Computed values

We ran r2SCAN+rVV10 on a neutral Bi vacancy in Bi3O2Se3 in I4/mmm (Bi-rich) and found that its defect formation enthalpy ΔH$_f$ is 1.87 eV.
When a neutral N vacancy (VN) in Zr$_5$BN$_4$ in I4/m (at the N-rich extreme) is calculated with r2SCAN, the defect formation enthalpy ΔH$_f$ is 3.62 eV.
When a neutral Cu vacancy (VCu) in potassium copper niobium selenide K$_2$CuNbSe$_4$ in Fddd (at the Cu-rich extreme) is calculated with r2SCAN, the defect formation enthalpy ΔH$_f$ is 1.58 eV.
We ran r2SCAN on a neutral O vacancy in NaMn7O12 in Im-3 (O-rich) and found that its defect formation enthalpy ΔH$_f$ is 3.42 eV.
We ran r2SCAN on a neutral N vacancy (VN) in zirconium iron nitride Zr$_4$Fe$_2$N in Fd-3m (at the N-rich extreme) and found that its defect formation enthalpy ΔH$_f$ is 4.37 eV.
When a neutral Mg vacancy (VMg) in magnesium cadmium selenide Mg$_2$CdSe$_3$ in Cc (at the Mg-rich extreme) is calculated with r2SCAN, the defect formation enthalpy ΔH$_f$ is 5.52 eV.
We ran r2SCAN on a neutral N vacancy (VN) in uranium zirconium nitride UZr$_2$N$_3$ in Pnma (at the N-rich extreme) and found that its defect formation enthalpy ΔH$_f$ is 3.93 eV.
When a neutral Te vacancy (VTe) in Na$_3$SbTe$_3$ in P2$_1$3 (at the Te-rich extreme) is calculated with r2SCAN+rVV10, the defect formation enthalpy ΔH$_f$ is 1.73 eV.
When a neutral Sc vacancy in Sc2PdAl8 in P4/mmm (Sc-rich) is calculated with r2SCAN, the defect formation enthalpy ΔH$_f$ is 2.26 eV.
We ran r2SCAN on a neutral Cu vacancy (VCu) in CuSi$_2$P$_3$ in Cc (at the Cu-rich extreme) and found that its defect formation enthalpy ΔH$_f$ is 1.42 eV.
When a neutral Ga vacancy (VGa) in Dy-Au-Ga compound Dy$_2$Au$_3$Ga$_5$ in Ibam (at the Ga-rich extreme) is calculated with r2SCAN, the defect formation enthalpy ΔH$_f$ is 1.18 eV.
We ran r2SCAN+rVV10 on a neutral Cd vacancy (VCd) in ordered Cd$_{0.8}$Zn$_{0.2}$Se in R3m (at the Cd-rich extreme) and found that its defect formation enthalpy ΔH$_f$ is 3.50 eV.